DFT results

emplectite BiCuS₂(001)/monoclinic Ba₂TiO₄(001)
functional: r²SCAN+rVV10
work of separation: 0.642 J/m²
shortest distance across: 1.93 Å
interface dipole: 1.49 eV

trigonal Ag₂BaS₂(101̄1)/trigonal Mg₃Sb₂(101̄1)
functional: r²SCAN+rVV10
work of separation: 0.944 J/m²
shortest distance across: 2.50 Å
interface dipole: -0.640 eV

hexagonal Nd(0001)/cubic AlAs(110)
functional: r²SCAN+rVV10
remark: this method failed a lab check: work of separation
work of separation: 2.07 J/m²

trigonal Co₂AlSi₂(112̄0)/hexagonal CdS(112̄0)
functional: r²SCAN+rVV10
remark: this method failed a lab check: work of separation
work of separation: 1.21 J/m²